Formula & Symmetry & Theory & Calculated band gap [eV] \\
\hline
NaAuF4 & I4/mcm, No. 140 & HSE06 & 4.19 \\